{"compound": "bare Cu(111)", "system": "inhibitor layer of aniline (bound by aniline → C6H6N* + ½ H2), 1.48 nm² cell, 0.7 molecules per nm²", "method": "r2SCAN+rVV10", "mean nitrogen-copper bond length to the surface [Å]": 2.02, "mean Bader charge of the largest adsorbed fragment of a molecule [e]": -0.45, "change in the surface-normal dipole moment per cell compared with the uninhibited surface, positive if its positive end is on the vacuum side [e Å]": 0.52}